First-principles data

Calculations on KSb(PO4)2 (R-3) with r²SCAN+SOC yield a r²SCAN bandgap including SOC of 4.07 eV.
With r²SCAN, we obtain for the Mg-Cu-Ga compound Mg2CuGa6 (C2/m, No. 12) a density of electronic states at εF of 0.33 per eV per atom.
Calculations on the Pd-Au-Sn compound Pd5AuSn3 (P6_3/mcm, No. 193) with r²SCAN yield an average Bader volume per Pd atom of 17.2 Å^3, an average Bader volume per Au atom of 18.2 Å^3 and an average Bader volume per Sn atom of 16.8 Å^3.
With r²SCAN, we obtain for the Mn-Ir compound Mn2Ir (Cmcm, No. 63) (remark: metallic, and in good metals electrons carry most of the heat) a bulk modulus divided by modulus of rigidity of 1.55, a longitudinal sound velocity vL of 4.92 km/s, a transverse sound velocity of 2.89 km/s, a mean sound speed of 3.21 km/s, a Debye temperature TD of 398 K and a minimum lattice thermal conductivity κ_min of 1.0 W/(m K).
With r²SCAN, we obtain for Y5Ni2Sb (yttrium nickel antimonide) (I4/mcm, No. 140) (remark: metallic, and in good metals electrons carry most of the heat) a bulk modulus divided by modulus of rigidity of 2.73, a longitudinal sound velocity vL of 4.15 km/s, a transverse sound velocity of 2.06 km/s, a mean sound speed of 2.31 km/s, a Debye temperature TD of 237 K and a minimum lattice thermal conductivity κ_min of 0.55 W/(m K).
Calculations on the Ba-Mg-Al compound BaMg7Al5 (Imm2, No. 44) with r²SCAN yield a bulk elastic modulus of 49 GPa.
Calculations on Li2NpN2 (lithium neptunium nitride) (P-3m1, No. 164) with r²SCAN yield a G of 77.7 GPa, a tensile modulus of 192 GPa, a Poisson's ratio of 0.24, a density of 7.93 g/cm^3, a bulk modulus of 121 GPa and an elastic anisotropy (universal index) of 0.45.
With r²SCAN, we obtain for K2SeCl2F4 (I4/mmm) a CBM effective mass of 0.98 m₀.
With HSE06, we obtain for NiScIO6 (P-31c, No. 163) a theoretical minimum direct energy gap of 4.14 eV and a theoretical Eg^SOC of 3.84 eV.
With r²SCAN+U, we obtain for BaNd2CoO5 (barium neodymium cobalt oxide) (Immm, No. 71) an E_f of -3.02 eV per atom.
Calculations on BaPtSb (barium platinum antimonide) (P-6m2, No. 187) with r²SCAN+rVV10 yield a G of 25.2 GPa, a tensile modulus of 67.3 GPa, a Poisson's ratio of 0.33, a density of 8.57 g/cm^3, a bulk modulus of 61.9 GPa and an elastic anisotropy (universal index) of 0.52.
With r²SCAN+rVV10, we obtain for Ba3AlP3 (barium aluminum phosphide) (P2_1/c, No. 14) an average Bader volume per Ba atom of 28.9 Å^3, an average Bader volume per Al atom of 6.8 Å^3 and an average Bader volume per P atom of 39.6 Å^3.